Computed values

LAK on r²SCAN geometries predicts that a Ga atom (bonded to 4 O; 3.61 Å from the defect) at an O vacancy holding one H (charge -1; as H on metal; the missing O was bonded to 2 Ga and 2 Zn; nearest metals Ga at 1.8 Å, Zn at 2.1 Å, Zn at 2.1 Å, Ga at 2.4 Å and Ga at 3.3 Å) in amorphous gallium-zinc oxide (2:1 Ga:Zn) (remark: such values missed their lab check; a learned potential made the glass; metals trap two of the electrons; includes a lasting rearrangement of the glass) has a ⁷¹Ga QCC (C_Q) of 22.6 MHz.
LAK on r²SCAN geometries predicts that a Ga atom (bonded to 5 O; 3.27 Å from the defect) (the higher in coupling of 2 such) at an O vacancy (charge 0; the missing O was bonded to 3 Ga; nearest metals Ga at 1.5 Å, Ga at 1.5 Å, Ga at 2.4 Å, Ga at 2.9 Å and Ga at 3.3 Å) in amorphous gallium-zinc oxide (5:1 Ga:Zn) (remark: such values missed their lab check; a learned potential made the glass) has a ⁷¹Ga QCC (C_Q) of 21.1 MHz.
HSE06 on r²SCAN geometries gives a Ga atom (bonded to 4 O; to 5 O without the defect; 2.14 Å from the defect) at an O vacancy (charge 0; the missing O was bonded to 2 In and 1 Ga; nearest metals In at 1.5 Å, In at 2.0 Å, Ga at 2.1 Å, Ga at 3.2 Å and Zn at 3.4 Å) in amorphous oxide with a metal composition of In:Ga:Zn = 2:1:2 (remark: such values missed their lab check; a learned potential made the glass) a ⁷¹Ga QCC (C_Q) of 19.6 MHz.
r²SCAN with semicore states predicts that a Ga atom (bonded to 4 O at 1.83 to 1.88 Å) (the lower in coupling of 2 such) in am-Ga$_{2}$O$_{3}$ (no defects, quench #5) (remark: such values missed their lab check; a learned potential made the glass) has a ⁷¹Ga QCC (C_Q) of 11.2 MHz.
LAK on r²SCAN geometries predicts that a Ga atom (bonded to 6 O; 3.34 Å from the defect) at interstitial H (charge +1; as a hydroxyl; nearest metals Ga at 2.5 Å, In at 2.6 Å, In at 2.9 Å, Ga at 3.1 Å and Ga at 3.2 Å) in amorphous In-Ga oxide (In:Ga = 1:1) (remark: such values missed their lab check; a learned potential made the glass) has a ⁷¹Ga QCC (C_Q) of -25.8 MHz.
r2SCAN gives a Ga atom (bonded to 4 O; 3.04 Å from the defect) at an O vacancy (charge +2; the missing O was bonded to 2 Ga and 1 Zn; nearest metals Ga at 2.2 Å, Zn at 2.5 Å, Ga at 2.9 Å, Ga at 3.0 Å and Ga at 3.2 Å) in amorphous In-Ga-Zn oxide (In:Ga:Zn = 1:4:1) (remark: such values missed their lab check; a learned potential made the glass; includes a lasting rearrangement of the glass) a ⁷¹Ga QCC (C_Q) of -8.7 MHz and an asymmetry parameter η of the electric field gradient tensor of 0.37.
LAK on r²SCAN geometries predicts that a Ga atom (bonded to 4 O; 3.34 Å from the defect) at an O vacancy (charge +2; the missing O was bonded to 2 In and 1 Ga; nearest metals In at 2.2 Å, Ga at 2.8 Å, In at 3.0 Å, Zn at 3.2 Å and Ga at 3.3 Å) in amorphous In-Ga-Zn oxide (In:Ga:Zn = 1:3:2) (remark: such values missed their lab check; a learned potential made the glass) has a ⁷¹Ga QCC (C_Q) of 14.4 MHz.
LAK on r²SCAN geometries predicts that a Ga atom (bonded to 5 O; to 4 O without the defect; 2.63 Å from the defect) at an O vacancy (charge +2; the missing O was bonded to 3 Ga; nearest metals Ga at 1.9 Å, Ga at 2.2 Å, Ga at 2.6 Å, In at 2.8 Å and Ga at 3.1 Å) in amorphous In-Ga oxide (In:Ga = 1:2) (remark: such values missed their lab check; a learned potential made the glass; includes a lasting rearrangement of the glass; the sign means little, as η is near 1) has a ⁷¹Ga QCC (C_Q) of 16.1 MHz.